1. F-covered Si(100)-p(2×1) with all dimers doubly occupied (one F per dimer Si), surface F atom (bonded to Zr of the adsorbate; 0.5 Å above the adsorbate-free surface's top heavy atom) beside reacted ZrCp(NMe2)3 (split into C9H17FN2Zr (with F from the slab, on F) and C2H6N (on Si)), surface coverage 0.85 nm⁻²: r2SCAN ΔSCF on r2SCAN+rVV10 geometries (remark: its lab check passed, but had no case like this; other products may be lower) F 1s BE (vs. E_vac of the adsorbate-free surface, one-point calibration to experiment) 689.61 eV
2. fluorinated (-111) facet of m-HfO2 (θ_F = 18.3 nm⁻²), surface F atom (bonded to Hf; 0.5 Å below the adsorbate-free surface's top heavy atom) beside intact adsorbed BuSH, surface coverage 0.76 nm⁻²: PBEsol ΔSCF on r2SCAN+rVV10 geometries (remark: its lab check passed, but had no case like this; the surface is metastable, as it has a lower form; a bond of the surface opens) F 1s BE (vs. E_vac of the adsorbate-free surface, one-point calibration to experiment) 691.07 eV